Calculated properties

When orthorhombic MgInTiS4 [No. 74] is calculated with r2SCAN, the nearest neighbours (Mg–S) is 2.44 Å, the nearest neighbours (Ti–S) is 2.51 Å and the nearest neighbours (In–S) is 2.60 Å.
We ran r2SCAN on orthorhombic Y3MgRhPt2Zn2 [No. 38] and found that its nearest neighbours (Rh–Zn) is 2.61 Å, its nearest neighbours (Mg–Rh) is 2.66 Å, its nearest neighbours (Y–Rh) is 2.71 Å, its nearest neighbours (Mg–Pt) is 2.78 Å and its nearest neighbours (Y–Pt) is 2.92 Å.